Simulation summary

1. Gd in place of Hf at the 180° domain wall on (100) in polar orthorhombic (Pca21) HfO2, with the tetragonal pattern kept and the polar layers in register, charge -1, defect at (0, 0, 0) of the non-polar parent's cell, one defect per 51 Å² of wall: LDA on r2SCAN+rVV10 geometries (remark: not checked against measurements; uncorrected for its images' field, which can attract the wall) unsigned energy difference of the defect between the two domains 0.004 eV
2. otherwise H-terminated Si(001)-2×1, gain peak (mostly the symmetric Si-H stretch of SiH2 bonded to Cl and Si) in the infrared difference spectrum (after less before, reacting groups only, field normal to the surface, 20 cm-1 line width) of the step SiH2Cl2(g) → SiH2Cl* + Cl* (at the two atoms of one dimer (bare Si and bare Si)), simulation cell of 2.4 nm²: r2SCAN+rVV10 (remark: the product may have lower forms) harmonic frequency 2207 1/cm
3. c-boron nitride, Cu_i: DFT-HSE06 (remark: a lower state may be missing; less sure for a partly filled d or f shell; the host's gap may be too narrow; this method missed its lab check) (+/2+) charge transition level above the VBM 0.33 eV, (+/2+) charge transition level below the CBM 5.46 eV
4. 3C-SiC (space group F-43m) doped with 3.0×10²¹ cm⁻³ As occupying 6.25% of the Si sites, neutral dopants in a periodic supercell, undoped r2SCAN lattice parameters, without SOC: LAK on r2SCAN geometries (remark: not checked against measurements) Fermi velocity relative to that of the undoped band, corrected for supercell zone folding 0.98, spectral weight of the unfolded band at the Fermi surface 99 %, As band character at EF 8.4 %, Fermi-surface band character from the original atom on the dopant site, before substitution 4.8 %
5. amorphous InGaZnO4 of low density (4.75 g/cm³), In atom (bonded to 5 O at 2.04 to 2.32 Å), defect-free, quenched sample 4: DFT-r2SCAN (remark: such values missed their lab check, which had only other elements; a learned potential made the glass; the sign means little, as η is near 1) indium-115 quadrupolar coupling C_Q -310 MHz, asymmetry ηQ of the quadrupole coupling tensor 0.95
6. surface reaction CHCHCCHC* + O* ⟶ CCHCCHC* + OH* on the Rh(111) slab: harmonic transition-state theory on RPBE//rev-vdW-DF2 200 °C forward rate constant per site at unit coverages, log10(k/s⁻¹) -4.0, 300 °C forward rate constant per site at unit coverages, log10(k/s⁻¹) -0.9, 400 °C forward rate constant per site at unit coverages, log10(k/s⁻¹) 1.2, base-10 logarithm of the per-site reverse rate constant in s⁻¹ at 300 °C and unit coverages 4.0
7. the gas-phase dissociative ionization e⁻ + CO(OH)2 → HOCO2⁺ (rearranged) + H + 2 e⁻, parent molecule: carbonic acid: CCSD(T)//ωB97X-D3(BJ) (remark: a structure keeps a stray imaginary mode) thermochemical threshold at 0 K 16.06 eV
8. anatase TiO2 co-doped with 1 Gd on Ti and 1 F on O sites per 8 formula units, most stable configuration found, fully relaxed cell, monoclinic Cm, parent anatase axes with a ≤ b, monodomain, constant strain, T = 0 K: DFT (LDA) (remark: the same calculation in r2SCAN+rVV10 missed its lab check; a very soft mode makes the permittivity uncertain along one axis; functionals disagree over twofold along one direction; the cell is polar, so this may be a frozen ferroelectric's response) orientationally averaged static dielectric constant 46.9, static dielectric constant along a 33.7, total (electronic + ionic) dielectric constant along b 83.4, static dielectric constant along c 23.4
9. second transition state in the aqueous cleavage of the B-F bond of [B(OH)2F-F]⁻ by water, 3 further explicit waters, in pure water, dissociative path; at this point: B-O forms: B3LYP-D4/C-PCM distance between the central B and the leaving F 3.423 angstrom, unsigned wavenumber of the imaginary mode 238 1/cm, boron–oxygen separation along the forming bond 1.973 angstrom, angle θ between the incipient bond and the bond to the leaving group (LG) 86 deg
10. AlN(0001) with 0.75 F per top-layer Al atom, surface Al atom (bonded to 3 N and F; 1.8 Å below the adsorbate-free surface's top heavy atom) beside intact adsorbed HfCl4, areal coverage of 1.00 per square nanometer: r2SCAN on r2SCAN+rVV10 geometries (remark: the slab has an unscreened polarization field; a bond of the surface opens) Bader effective charge of aluminum in the ground state 2.43 e, Q_Bader of Al (final state, incl. core-hole charge) 2.69 e
11. the reaction Ni(iPr-amd)2* → Ni(iPr-amd)* + iPr-amd* on Ni-terminated δ-Ni2Si(100) (axes b < a < c), iPr-amd: N,N'-diisopropylacetamidinate: optB88-vdW//rev-vdW-DF2 (remark: the same calculation in rev-vdW-DF2 missed its lab check; DFT didn't follow the whole path) reaction barrier measured from the adsorbed reactant 0.59 eV, transition-state energy referenced to the vapor-phase reactant -2.82 eV
12. SiO2 film on the Si(001) substrate in model 2, Si atom (bonded to 3 O at 1.62 to 1.64 Å and 1 Si at 2.41 Å; 0.2 Å into the Si from the interface) in a stack: PBEsol ΔSCF on HSE06 geometries (remark: atoms' shifts narrowly missed their lab check; one small model of the interface; the frozen core made Si's shifts 12% too large in test molecules) silicon 2p binding energy minus its average over the interior of the Si layer 2.42 eV, Si 2p binding-energy shift in the initial-state approximation, referenced to the mean line inside the silicon 1.28 eV, final-state (relaxation) component of the Si 2p chemical shift referenced to the mean peak position inside the silicon 1.14 eV
13. Cu(111) (clean surface), O atom (bonded to C; O-C 1.15 Å) of intact adsorbed tricarbonyl(1,3-cyclohexadiene)ruthenium, areal coverage of 1.14 per square nanometer: r2SCAN on r2SCAN+rVV10 geometries (remark: at best metastable, as a reacted form is lower) Bader effective charge of oxygen in the ground state -1.16 e, Q_Bader of O (final state, incl. core-hole charge) -0.73 e, increase in the adsorbate's Bader electron population with the core hole (an overestimate of the charge transfer) 0.83
14. polar o-phase of Hf0.5Zr0.5O2 (Pca2₁), (001) film, -3% biaxial strain, Hf16Zr16O64 SQS cell, homogeneous polarization switching with polar and spacer layers interchanged: DFT-r2SCAN (remark: the same calculation in r2SCAN+rVV10 missed its lab check; real films switch at far lower fields) theoretical intrinsic coercivity from the steepest slope of the polarization-reversal path, forward 16.5 MV/cm, ideal coercive field from the steepest point of the switching energy profile, backward 16.5 MV/cm
15. amorphous Al2O3 surface bearing 7.2 OH groups per nm², reaction [C5H7O2]* + Mo(cht)(CO)3 → [C5H7O2]Mo(cht)(CO)2* + CO (Mo(cht)(CO)3 = tricarbonyl(cycloheptatriene)molybdenum) at a full inhibitor layer of acetylacetone (enol) (bound by Hacac + OH* → C5H7O2* + H2O; 3.6 per nm²), cell footprint 1.11 nm², gas pressure set to 10 Pa: transition-state theory on ωB97M-V//r2SCAN+rVV10 (remark: not checked against measurements; one patch of a glass that a learned potential made; the separated products may be too high; the slab has a lower form; with estimated vibrations) Ea,des of the gaseous product at 250 °C (Arrhenius) 0.48 eV, decadic logarithm of the rate constant for release of the gaseous product from the surface in s⁻¹ at 250 °C 9.7
16. nickel monoaluminide (space group Pm-3m, No. 221), freestanding 0.61 nm thick membrane with (110) surface orientation, made, thickness 3 ML, temperature 300 K, current direction [001]: PBEsol on rescaled r2SCAN geometries (remark: not checked against measurements) conductance per unit width in the ballistic limit 9.40 G₀/nm, area-specific ballistic conductance G_bal/A 1.20 ×10¹⁵ S/m², ballistic conductance per area normalized to the bulk value 1.21, (σ/τ)/(σ/τ)_bulk at equal constant τ 0.961
17. gas-phase reaction Pd(iPr-fmd)2 → Pd(iPr-fmd) + iPr-fmd, iPr-fmd: N,N'-diisopropylformamidinato: a collision-limit estimate on ωB97M-V//PBE0-D3(BJ) (remark: not checked against measurements) log10 of the upper limit to the high-pressure-limit rate constant (s⁻¹) at 200 °C -12.7, log10 of the upper limit to the high-pressure-limit rate constant (s⁻¹) at 300 °C -6.6, log10 of the upper limit to the high-pressure-limit rate constant (s⁻¹) at 400 °C -2.3
18. RuCl(CO)3_ads → Ru(CO)3_ads + Cl_ads on aluminum-terminated RuAl(100): RPBE//rev-vdW-DF2 (remark: the top lies below the separated reactants or products) reaction barrier measured from the adsorbed reactant -0.19 eV
19. surface reaction H2(ad) → 2 H(ad) on Mo(110) with coadsorbed (CH3)3CN (2.9 nm⁻²), A = 1.75 nm²: r2SCAN+rVV10//rev-vdW-DF2 (remark: not checked against measurements; an adsorbed state may be short-lived; it may split as it lands) reaction energy E_rxn, non-interacting separate adsorbates -1.29 eV
20. amorphous 3:1:2 indium-gallium-zinc oxide, O atom (of a hydroxyl; neighbours In at 2.17 Å (which has 6 O), In at 2.19 Å (5 O); H at 0.981 Å; 0.98 Å from the defect) at interstitial H (charge -1; as a hydroxyl; nearest metals In at 2.6 Å, In at 2.7 Å, In at 3.0 Å, In at 3.0 Å and In at 3.1 Å): DFT-r2SCAN (remark: not checked against measurements; a learned potential made the glass; the structure isn't a minimum in HSE06; it may ionize in a larger cell; metals trap two of the electrons, and in HSE06 such forms are almost never as stable as charge +1; includes a lasting rearrangement of the glass; without the cell's charged background, about 0.2 eV higher per unit of positive charge; with the core hole its sign may differ) initial-state oxygen 1s core-electron binding energy minus its mean value in the film without defects 0.47 eV, initial-state chemical shift of the O 1s XPS binding energy from the same atom's defect-free value 0.31 eV
21. decomposition of surface-bound Al(CH3O)(CH3)2 to surface-bound Al(CH3O)(CH3) and CH3 on aluminum-terminated Al3Ta(110): rev-vdW-DF2 (remark: this method puts whole depositions too far uphill) reaction energy E_rxn, non-interacting separate adsorbates 0.23 eV
22. F in place of one Si atom in the top plane of the Si-terminated tetragonal MoSi2(112) surface, F relaxes off the site: rev-vdW-DF2 (remark: this method missed its lab check on pure metals) substitution energy ΔE_sub (F source: HF gas minus 0.5 H2, Si sink: solid Si) -0.12 eV, ΔE_seg (this site minus the equivalent site at 4.4 Å depth) -3.47 eV
23. gaseous CH2CCH2, 10 Pa in 100 Pa of N2: unimolecular rate theory on PBE0-D3(BJ) (remark: the same calculation in ωB97M-V missed its lab check on main-group rates; faster routes may be missing) log10 of the upper limit to the total single-step unimolecular decomposition rate in s⁻¹ at 100 °C -35.1, log10 of the upper limit to the total single-step unimolecular decomposition rate in s⁻¹ at 200 °C -24.3, log10 of the upper limit to the total single-step unimolecular decomposition rate in s⁻¹ at 300 °C -17.3, log10 of the upper limit to the total single-step unimolecular decomposition rate in s⁻¹ at 400 °C -12.5
24. monoclinic gallium sesquioxide, O_i, charge -1, spin 1/2, about Ci symmetry, nucleus: Ga with 4 O at 1.83 to 1.91 Å, 4.58 Å from the atom with the most spin, mean of 2 alike: DFT-HSE06 (remark: this charge is never the stable one; the isotropic part lacks core polarization) principal value of A(⁶⁹Ga) closest to zero -5.16 MHz, intermediate-magnitude principal value of the ⁶⁹Ga hyperfine tensor -6.33 MHz, largest-magnitude principal value of the ⁶⁹Ga hyperfine tensor -6.40 MHz
25. B4C (space group Cm), Cl on C's site, on the 2a site with 4 B neighbours at a mean 1.56 Å: DFT-HSE06 (remark: the carriers may be the host's own) q_min (lowest stable charge state) -2 e
26. zero-bias MIM junction of FE Hf0.5Zr0.5O2(001) (Pca2_1) with W(110) on both sides, single-domain ordered alloy 8 cation planes thick, atomically sharp interfaces, body-centered cubic tungsten strained to the film, polarization measured from cubic fluorite, top contact with 1/6 additional oxygen atoms per outermost cation: PBEsol on r2SCAN+rVV10 geometries (remark: not checked against measurements; such voltages were far off in lab checks, mostly with the wrong sign) built-in bias Vbi (TE minus BE electron barrier, D = 0) -0.01 V
27. one Cd atom on free-standing monolayer h-BN with a divacancy: HSE06+rVV10 on r2SCAN+rVV10 geometries (remark: not checked against measurements; leaving the opening costs more) activation energy for penetration of the sheet from the site where it lands 0.03 eV
28. the reaction Ir(CH2CHCH2)(CO)3* + H* → Ir(CO)3* + CH3CHCH2* on Ir(211): RPBE//rev-vdW-DF2 (remark: this method puts whole depositions too far uphill) reaction energy E_rxn, non-interacting separate adsorbates -2.07 eV
29. β-trisilicon tetranitride, C_N-C_N associate, charge -1, spin 1/2, on the N site with 3 Si at a mean 1.73 Å and the N site with 3 Si at a mean 1.73 Å, about C3h symmetry, nucleus: N with 3 Si at 1.74 Å, 3.0 Å from the atom with the most spin, mean of 2 alike: PBEsol on HSE06 geometries (remark: this charge is never the stable one) ¹⁴N Fermi contact hyperfine constant 3.10 MHz, axial part b of the ¹⁴N hyperfine interaction (A∥ = a_iso + 2b) 1.55 MHz, ¹⁴N NQCC -2.10 MHz, spin density integrated over the atom's Voronoi cell 0.031 electrons
30. reaction Co(iPr-dad)2(g) + 2/3 Si3H8(g) → CoSi2(s) + 8/3 CH3CCH(g) + 2 CH3CN(g) + C2H4(g) + 2 HCN(g) + 22/3 H2(g), iPr-dad: 1,4-diisopropyl-1,4-diazabutadiene: RPBE//rev-vdW-DF2 (remark: this method missed its lab check, putting depositions too far uphill) reaction energy (electronic) 8.04 eV, Gibbs reaction energy at 200 °C, all gases at 1 bar each -3.00 eV, Gibbs reaction energy at 300 °C, all gases at 1 bar each -4.93 eV, Gibbs reaction energy at 400 °C, all gases at 1 bar each -6.87 eV
31. clean GaN(10-10), reaction SiH4(g) → SiH3* + H* (dissociative adsorption; SiH3 goes to the N atom and H to the Ga atom) at two top atoms that surface each other across a trough (bare Ga and bare N), 1.32 nm² cell: r2SCAN+rVV10 zero-point vibrational contribution to ΔE_ads in the pre-reaction state 0.05 eV, ZPE(product) − ZPE(separated reactants) 0.05 eV
32. 4H-SiC (space group P63mc), P on Si's site next to a vacancy of C, 4H polytype, charge +2, spin 1/2, on the quasi-cubic site of C and the quasi-cubic site of Si, about C3v symmetry, nucleus: Si with 4 C at 1.88 to 1.89 Å, 4.43 Å from the atom with the most spin, mean of 3 alike: DFT-HSE06 (remark: the isotropic part lacks core polarization) isotropic hyperfine interaction with the ²⁹Si nucleus -6.24 MHz, ²⁹Si anisotropic hyperfine parameter b (with A∥ = a + 2b) -0.31 MHz